Relaxed structures from a DFT study of Pt(MeCp)Me3 adsorbed on bare θ-TaN(0001), ending in Ta

They can include metastable forms and reference structures, such as a clean host or a free molecule. Learned potentials proposed many of the starting structures, and made any amorphous part.

A slab (C9H16N36PtTa48), relaxed in r2SCAN+rVV10 with the first 36 atoms held:
110
Lattice="10.1499 0 0 -5.0749 8.79 0 0 0 30" pbc="T T F"
Ta 0 0 5
Ta 5.075 0 5
Ta 2.537 1.465 5
Ta 7.612 1.465 5
Ta 0 2.93 5
Ta 5.075 2.93 5
Ta -2.537 4.395 5
Ta 2.537 4.395 5
Ta 0 5.86 5
Ta 5.075 5.86 5
Ta -2.537 7.325 5
Ta 2.537 7.325 5
N 3.383 0 6.44
N 8.458 0 6.44
N 0.846 1.465 6.44
N 5.921 1.465 6.44
N -1.692 2.93 6.44
N 3.383 2.93 6.44
N 0.846 4.395 6.44
N 5.921 4.395 6.44
N -1.692 5.86 6.44
N 3.383 5.86 6.44
N -4.229 7.325 6.44
N 0.846 7.325 6.44
Ta 0 0 7.88
Ta 5.075 0 7.88
Ta 2.537 1.465 7.88
Ta 7.612 1.465 7.88
Ta 0 2.93 7.88
Ta 5.075 2.93 7.88
Ta -2.537 4.395 7.88
Ta 2.537 4.395 7.88
Ta 0 5.86 7.88
Ta 5.075 5.86 7.88
Ta -2.537 7.325 7.88
Ta 2.537 7.325 7.88
N 3.386 0.004 9.331
N 8.454 0.003 9.327
N 0.85 1.466 9.326
N 5.92 1.46 9.336
N 3.385 2.924 9.325
N 8.453 2.922 9.326
N 0.844 4.391 9.316
N 5.92 4.389 9.32
N -1.694 5.859 9.32
N 3.384 5.863 9.316
N -4.227 7.329 9.318
N 0.844 7.33 9.325
Ta 2.539 4.397 10.749
Ta -0.001 5.856 10.745
Ta 5.079 5.865 10.749
Ta -0.001 0.005 10.764
Ta 5.075 0 10.793
Ta 2.542 1.465 10.784
Ta 7.602 1.458 10.792
Ta -0.006 2.926 10.765
Ta 5.078 2.922 10.777
Ta 7.61 4.386 10.759
Ta -2.536 7.33 10.765
Ta 2.537 7.331 10.764
N 3.379 0.003 12.221
N 0.846 1.47 12.194
N 3.383 2.943 12.178
N 8.443 2.913 12.207
N 0.852 4.378 12.157
N 5.928 4.404 12.168
N -1.703 5.84 12.167
N 3.391 5.871 12.163
N 0.869 7.319 12.188
N 5.907 7.339 12.168
N 3.378 8.786 12.215
N 5.913 1.456 12.259
Ta 10.141 0.008 13.621
Ta 0.006 2.895 13.636
Ta -2.547 4.411 13.625
Ta 2.575 4.392 13.595
Ta 0.03 5.789 13.599
Ta 5.067 5.884 13.594
Ta -2.559 7.285 13.64
Ta 2.534 1.54 13.745
Ta 7.613 1.48 13.747
Ta 5.067 3.022 13.683
Ta 2.55 7.301 13.665
Ta -0.057 8.663 13.741
C -1.464 6.106 15.38
C 0.78 7.06 15.499
C -1.536 7.651 15.569
H 7.978 1.007 15.697
H 2.142 1.278 15.732
C -0.011 5.766 15.692
H 3.066 7.382 15.669
Pt 5.125 1.677 15.849
H -2.151 5.461 15.952
C -0.182 8.159 15.954
C 2.126 7.024 16.199
H -2.358 8.048 16.16
C 7.183 1.583 16.295
C 3.036 1.735 16.286
H 4.37 4.211 16.541
H 2.367 6.018 16.539
H 7.605 2.543 16.574
H 2.707 2.728 16.581
H 0.182 5.181 16.585
H 6.112 4.038 16.797
C 5.154 3.525 16.866
H -0.054 8.37 17.026
H 2.106 7.7 17.057
H 7.179 0.941 17.184
H 3.019 1.085 17.173
H 4.971 3.233 17.907

A slab (C9H16N36PtTa48), relaxed in rev-vdW-DF2 with the first 36 atoms held:
110
Lattice="10.1844 0 0 -5.0922 8.8199 0 0 0 30.102" pbc="T T F"
Ta 0 0 5.017
Ta 5.092 0 5.017
Ta 2.546 1.47 5.017
Ta 7.638 1.47 5.017
Ta 0 2.94 5.017
Ta 5.092 2.94 5.017
Ta -2.546 4.41 5.017
Ta 2.546 4.41 5.017
Ta 0 5.88 5.017
Ta 5.092 5.88 5.017
Ta -2.546 7.35 5.017
Ta 2.546 7.35 5.017
N 3.394 0 6.462
N 8.487 0 6.462
N 0.849 1.47 6.462
N 5.941 1.47 6.462
N -1.698 2.94 6.462
N 3.395 2.94 6.462
N 0.849 4.41 6.462
N 5.941 4.41 6.462
N -1.698 5.88 6.462
N 3.394 5.88 6.462
N -4.243 7.35 6.462
N 0.849 7.35 6.462
Ta 0 0 7.907
Ta 5.092 0 7.907
Ta 2.546 1.47 7.907
Ta 7.638 1.47 7.907
Ta 0 2.94 7.907
Ta 5.092 2.94 7.907
Ta -2.546 4.41 7.907
Ta 2.546 4.41 7.907
Ta 0 5.88 7.907
Ta 5.092 5.88 7.907
Ta -2.546 7.35 7.907
Ta 2.546 7.35 7.907
N 0.847 4.407 9.348
N 3.396 5.884 9.349
N 3.397 0.003 9.362
N 8.483 0.003 9.359
N 0.852 1.471 9.358
N 5.941 1.466 9.367
N 3.397 2.934 9.357
N 8.482 2.933 9.358
N 5.941 4.404 9.352
N -1.7 5.88 9.351
N -4.241 7.354 9.35
N 0.847 7.355 9.356
Ta -0.001 0.006 10.803
Ta 5.093 0 10.827
Ta 2.55 1.47 10.818
Ta 7.629 1.463 10.828
Ta -0.007 2.937 10.802
Ta 5.096 2.933 10.812
Ta 2.548 4.413 10.786
Ta 7.636 4.401 10.796
Ta -0.001 5.877 10.781
Ta 5.097 5.885 10.787
Ta -2.544 7.355 10.801
Ta 2.546 7.356 10.801
N 0.852 1.475 12.234
N 8.472 2.923 12.248
N 3.395 2.953 12.215
N 0.854 4.393 12.197
N 5.948 4.418 12.209
N -1.706 5.861 12.208
N 3.401 5.892 12.204
N 0.87 7.343 12.227
N 5.929 7.364 12.21
N 3.392 0.005 12.259
N 5.935 1.458 12.295
N 3.388 8.816 12.258
Ta 2.58 4.403 13.64
Ta 0.029 5.807 13.647
Ta 5.082 5.904 13.64
Ta 10.175 0.007 13.667
Ta 0.013 2.906 13.68
Ta 5.086 3.029 13.723
Ta -2.553 4.426 13.67
Ta -2.563 7.312 13.68
Ta 2.555 7.325 13.708
Ta 2.548 1.543 13.778
Ta 7.632 1.485 13.79
Ta -0.056 8.7 13.783
C -1.469 6.139 15.439
C 0.782 7.082 15.556
C -1.538 7.685 15.62
H 8.044 1.017 15.73
C -0.018 5.79 15.75
H 3.082 7.403 15.713
H 2.168 1.297 15.776
Pt 5.161 1.691 15.908
H -2.169 5.494 16.011
C -0.178 8.189 16.005
H -2.364 8.091 16.215
C 7.24 1.595 16.334
C 3.065 1.76 16.339
C 2.134 7.042 16.25
H 7.667 2.562 16.613
H 2.735 2.765 16.622
H 4.412 4.231 16.623
H 0.181 5.19 16.641
H 2.38 6.027 16.588
C 5.202 3.538 16.947
H 6.168 4.053 16.869
H 2.123 7.72 17.119
H -0.05 8.402 17.086
H 7.244 0.948 17.231
H 3.031 1.114 17.24
H 5.027 3.246 17.998

A slab (C9H16N36PtTa48), relaxed in vdW-DF2 with the first 36 atoms held:
110
Lattice="10.427 0 0 -5.2135 9.03 0 0 0 30.819" pbc="T T F"
Ta 0 0 5.137
Ta 5.214 0 5.137
Ta 2.606 1.505 5.137
Ta 7.82 1.505 5.137
Ta 0 3.01 5.137
Ta 5.214 3.01 5.137
Ta -2.606 4.515 5.137
Ta 2.606 4.515 5.137
Ta 0 6.02 5.137
Ta 5.213 6.02 5.137
Ta -2.606 7.525 5.137
Ta 2.606 7.525 5.137
N 3.475 0 6.616
N 8.689 0 6.616
N 0.869 1.505 6.616
N 6.083 1.505 6.616
N -1.738 3.01 6.616
N 3.475 3.01 6.616
N 0.869 4.515 6.616
N 6.083 4.515 6.616
N -1.738 6.02 6.616
N 3.475 6.02 6.616
N -4.345 7.525 6.616
N 0.869 7.525 6.616
Ta 0 0 8.095
Ta 5.214 0 8.095
Ta 2.606 1.505 8.095
Ta 7.82 1.505 8.095
Ta 0 3.01 8.095
Ta 5.214 3.01 8.095
Ta -2.606 4.515 8.095
Ta 2.606 4.515 8.095
Ta 0 6.02 8.095
Ta 5.213 6.02 8.095
Ta -2.606 7.525 8.095
Ta 2.606 7.525 8.095
N 3.474 0 9.58
N 8.687 0.004 9.578
N 0.871 1.509 9.576
N 6.082 1.501 9.582
N 3.476 3.006 9.578
N 8.686 3.007 9.58
N 0.865 4.517 9.58
N 6.084 4.511 9.575
N -1.737 6.019 9.586
N 3.478 6.02 9.568
N -4.341 7.527 9.576
N 0.864 7.521 9.579
Ta 5.221 6.023 11.044
Ta 2.607 7.526 11.05
Ta 0.001 0.009 11.056
Ta 2.61 1.508 11.066
Ta 7.815 1.5 11.074
Ta -0.004 3.014 11.064
Ta 5.215 3.004 11.064
Ta 2.61 4.519 11.051
Ta 7.82 4.508 11.069
Ta -0.006 6.016 11.077
Ta -2.607 7.525 11.07
Ta -0.004 9.023 11.067
N 3.47 0.004 12.509
N 0.878 1.526 12.521
N 6.075 1.478 12.549
N 3.478 3.022 12.499
N 8.682 2.985 12.516
N 0.877 4.529 12.516
N 6.084 4.515 12.489
N -1.748 6.004 12.55
N 3.498 6.029 12.48
N 0.874 7.497 12.505
N 6.073 7.539 12.495
N 3.471 9.028 12.51
Ta -0.024 2.994 13.99
Ta 5.209 3.077 14.05
Ta 2.63 4.531 13.98
Ta 7.77 4.521 14.028
Ta 5.195 6.051 13.974
Ta -2.622 7.523 14.04
Ta 2.634 7.508 13.971
Ta -5.208 9.029 13.99
Ta -0.032 8.965 14.008
Ta 7.782 1.463 14.115
Ta 2.594 1.551 14.072
Ta 0.097 5.997 14.15
H 8.542 1.262 15.996
C -2.236 5.936 15.973
H 2.537 1.202 16.149
C -1.205 4.8 16.08
C -1.339 7.18 16.051
Pt 5.5 1.679 16.231
H -1.509 3.863 16.53
C -0.007 6.755 16.518
H -1.743 8.067 16.525
C 0.064 5.357 16.578
C 7.642 1.462 16.67
H -3.062 5.901 16.682
C 3.384 1.585 16.785
H 0.718 7.426 16.953
H 1.053 3.514 17.14
H 3.068 2.542 17.185
H 2.091 4.942 17.231
H 7.644 0.564 17.293
H 7.956 2.308 17.281
C 1.073 4.575 17.386
H 3.382 0.847 17.594
C 5.59 2.435 18.328
H 6.201 3.34 18.315
H 0.839 4.682 18.453
H 4.606 2.666 18.729
H 6.075 1.681 18.951
